| crystal | case | method | remark | result |
|---|---|---|---|---|
| amorphous TiO2 with 4.1 OH per nm² | reaction O-H* + Hf(OiPr)4 → O-Hf(OiPr)3* + iPrOH (Hf(OiPr)4 = tetraisopropoxohafnium), 1.46 nm² cell, gas at 10 Pa | transition-state theory on optB88-vdW//r²SCAN+rVV10 | not checked against measurements; includes a surface proton's move; one patch of a glass that a learned potential made; the path is probably at a poor site | Arrhenius activation energy of the gaseous product's desorption step, 250 °C 0.99 eV; base-10 logarithm of the product desorption rate constant in s⁻¹ at 250 °C 8.3 |
| amorphous Si3N4 with 4.3×10¹⁴ cm⁻² NH2 and 4.3×10¹⁴ cm⁻² NH | reaction N-H* + HfCpCl3 → N-Hf(C5H5)Cl2* + HCl (HfCpCl3 = trichloro(cyclopentadienyl)hafnium), surface cell area 1.16 nm², p = 10 Pa | transition-state theory on optB88-vdW//r²SCAN+rVV10 | not checked against measurements; its edge-sharing tetrahedra may be unusually reactive; one patch of a glass that a learned potential made; the adsorbed by-product has given its proton to another atom; the slab has a lower form | Arrhenius activation energy of the gaseous product's desorption step, 250 °C 0.47 eV; base-10 logarithm of the product desorption rate constant in s⁻¹ at 250 °C 12.1 |
| a-SiO2 with an OH site density of 4.1 sites/nm² | reaction OH* + Hacac → acac* + H2O (Hacac = acetylacetone (enol)), surface cell area 1.45 nm², p = 10 Pa | transition-state theory on ωB97M-V//r²SCAN+rVV10 | not checked against measurements; one patch of a glass that a learned potential made; the slab has a lower form | Arrhenius activation energy of the gaseous product's desorption step, 250 °C 0.37 eV; base-10 logarithm of the product desorption rate constant in s⁻¹ at 250 °C 12.5 |
| amorphous Al2O3 with 7.2 OH per nm² | reaction O-H* + CoCp2 → O-Co(C5H5)* + CpH (CoCp2 = bis(cyclopentadienyl)cobalt), 1.11 nm² cell, gas at 10 Pa | transition-state theory on r²SCAN+rVV10 | not checked against measurements; its electronic state is in doubt; one patch of a glass that a learned potential made; the slab has a lower form | Arrhenius activation energy of the gaseous product's desorption step, 250 °C 0.79 eV; base-10 logarithm of the Arrhenius A factor for release of the gaseous product from the surface, in s⁻¹, at 250 °C 18.9; base-10 logarithm of the product desorption rate constant in s⁻¹ at 250 °C 11.3 |
| a-HfO2 with an OH site density of 6.7 sites/nm² | reaction O-H* + Ta(NMe2)5 → O-Ta(NMe2)4* + HNMe2 (Ta(NMe2)5 = pentakis(dimethylamido)tantalum), surface cell area 1.19 nm², p = 10 Pa | transition-state theory on optB88-vdW//r²SCAN+rVV10 | not checked against measurements; a lower, reacted state exists; an upper limit; one patch of a glass that a learned potential made | Arrhenius activation energy of the gaseous product's desorption step, 250 °C 0.65 eV; base-10 logarithm of the product desorption rate constant in s⁻¹ at 250 °C 12.3 |
| a-Ta2O5 with an OH site density of 4.7 sites/nm² | reaction [C4H9S]* + MoO2Cl2 → Cl* + [C4H9S]MoO2Cl at a full inhibitor layer of butanethiol (bound by BuSH + OH* → C4H9S* + H2O; 3.1 per nm²), surface cell area 1.27 nm², p = 10 Pa | transition-state theory on r²SCAN+rVV10 | not checked against measurements; one patch of a glass that a learned potential made; the slab has a lower form; with estimated vibrations | Arrhenius activation energy of the gaseous product's desorption step, 400 °C 1.14 eV; base-10 logarithm of the Arrhenius A factor for release of the gaseous product from the surface, in s⁻¹, at 400 °C 20.4; base-10 logarithm of the product desorption rate constant in s⁻¹ at 400 °C 11.9 |
| Si0.5Ge0.5(100)-(2×1), with one H on each dimer atom | reaction Si-H* + HfCl4 → Si-Cl* + HfHCl3, 1.22 nm² cell, gas at 10 Pa | transition-state theory on r²SCAN+rVV10 | not checked against measurements; one random arrangement of the alloy | Arrhenius activation energy of the gaseous product's desorption step, 250 °C 0.55 eV; base-10 logarithm of the Arrhenius A factor for release of the gaseous product from the surface, in s⁻¹, at 250 °C 17.3; base-10 logarithm of the product desorption rate constant in s⁻¹ at 250 °C 12.0 |
| H-terminated Si(100)-(2×1), one H per surface dimer atom | reaction Ru(dmbd)(CO)3 → Ru(dmbd)(CO)2* + CO (Ru(dmbd)(CO)3 = tricarbonyl(2,3-dimethylbutadiene)ruthenium), surface cell area 1.18 nm², p = 10 Pa | transition-state theory on HSE06-D3(BJ)//r²SCAN+rVV10 | not checked against measurements; with estimated vibrations | Arrhenius activation energy of the gaseous product's desorption step, 250 °C 0.16 eV; base-10 logarithm of the product desorption rate constant in s⁻¹ at 250 °C 10.8 |